DFT results

Zn$_{3}$SSe$_{2}$ (Cc) by DFT-PBEsol → calculated band gap 1.5 eV
InSb$_{2}$Te$_{4}$ (R$\bar{3}$m) by HSE03 → calculated band gap 0.0 eV
HfZr3Ir4Sb4 (P-42m) by HSE12s+SOC → calculated band gap 0.0 eV
Ta$_{4}$W$_{5}$Mo (P4/mmm) by BEEF-vdW → calculated band gap 0.0 eV